Simulation summary

According to DFT-PBEsol, a neutral O vacancy in delafossite CuInO2 (R-3m) (28-atom cell) has a max. displacement of host atoms of 0.405 Å.

According to DFT-PBEsol, a neutral Li interstitial in ilmenite-type ZnTiO3 (R-3) (40-atom cell) has a max. displacement of host atoms of 0.335 Å.

At the DFT (r2SCAN) level, a neutral Si-site vacancy (VSi) (site 2 of 3) in orthorhombic Si3C (Imm2, no. 44) (40-atom cell) shows a max. displacement of host atoms of 0.441 Å.

According to DFT-PBE, a neutral Ba interstitial in BaI2 (P31m) (27-atom cell) has a max. displacement of host atoms of 1.487 Å.

According to DFT-PBE, neutral H in an interstitial position (H_i) in tetragonal BeLiAs (P4/nmm, no. 129) (48-atom cell) has a max. displacement of host atoms of 0.269 Å.

At the DFT-PBEsol level, a neutral H interstitial in Y2Ru3Ni (R-3m) (24-atom cell) shows a max. displacement of host atoms of 0.109 Å.

According to PBE+D3(BJ), neutral H in an interstitial position (H_i) in orthorhombic GaTeCl (Pnnm, no. 58) (24-atom cell) has a max. displacement of host atoms of 0.724 Å.

At the DFT-PBEsol level, a neutral O-site vacancy (VO) (site 3 of 6) in orthorhombic ZrHf3O8 (Pmm2, no. 25) (24-atom cell) shows a max. displacement of host atoms of 0.189 Å.

According to DFT-PBE, a neutral native Zn interstitial (Zn_i) in trigonal ZnCdO2 (P3m1, no. 156) (36-atom cell) has a max. displacement of host atoms of 0.271 Å.

According to PBE+D3(BJ), neutral Cu in an interstitial position (Cu_i) in trigonal tellurium (P3_221, no. 154) (27-atom cell) has a max. displacement of host atoms of 0.251 Å.

According to DFT-PBEsol, a neutral native Si interstitial (Si_i) in tetragonal PbSi4C5 (I-4, no. 82) (30-atom cell) has a max. displacement of host atoms of 0.984 Å.

At the rev-vdW-DF2 level, a neutral Te-site vacancy (VTe) (next to 3 Nb) in hexagonal WNbTe4 (P-6m2, no. 187) (24-atom cell) (remark: doubtful: a reported test of magnetic order or of stability may not show what is said of it) shows a max. displacement of host atoms of 0.434 Å.

According to DFT-PBE, a neutral native Ge interstitial (Ge_i) in wurtzite germanium carbide (P6_3mc, no. 186) (48-atom cell) has a max. displacement of host atoms of 0.246 Å.

At the rVV10 level, a neutral native Ge interstitial (Ge_i) in alpha-germanium monoselenide (32-atom cell) shows a max. displacement of host atoms of 0.617 Å.

According to PBE+D3(BJ), a neutral native Bi interstitial (Bi_i) in triclinic Bi4S3Te3 (P-1, no. 2) (30-atom cell) has a max. displacement of host atoms of 0.513 Å.

At the DFT-PBEsol level, a neutral Pb interstitial in PbSiGe2 (P-4m2) (32-atom cell) (remark: doubtful: the cells may differ in a second way, such as a distortion that only some of them made, so their differences needn't come from the stated change) shows a max. displacement of host atoms of 1.101 Å.

According to DFT-PBE, a neutral In-site vacancy (VIn) (next to 1 N) in monoclinic In6NP5 (P2, no. 3) (24-atom cell) has a max. displacement of host atoms of 0.486 Å.

According to DFT (LDA), a neutral native P interstitial (P_i) in rhombohedral gallium(III) phosphide (R-3m, no. 166) (28-atom cell) has a max. displacement of host atoms of 1.191 Å.

According to DFT (LDA), a neutral O-site vacancy (VO) (site 2 of 2) in tetragonal ZrHfSi2O8 (I-4m2, no. 119) (36-atom cell) has a max. displacement of host atoms of 0.227 Å.

At the rev-vdW-DF2 level, a neutral W interstitial in W2Mo2Se5Te3 (Cm) (24-atom cell) shows a max. displacement of host atoms of 1.168 Å.

According to DFT-PBE, neutral F in an interstitial position (F_i) in hexagonal AlGa2N3 (P6_3mc, no. 186) (36-atom cell) has a max. displacement of host atoms of 0.151 Å.

According to DFT-PBE, neutral H in an interstitial position (H_i) in trigonal Ba3C (P-31m, no. 162) (24-atom cell) has a max. displacement of host atoms of 0.156 Å.

According to DFT-PBE, a neutral native Mg interstitial (Mg_i) in trigonal Zn3Cd2MgO6 (P3m1, no. 156) (36-atom cell) has a max. displacement of host atoms of 0.385 Å.

According to DFT-PBE, neutral O in an interstitial position (O_i) in rhombohedral ZrHfCN (R3m, no. 160) (28-atom cell) has a max. displacement of host atoms of 0.284 Å.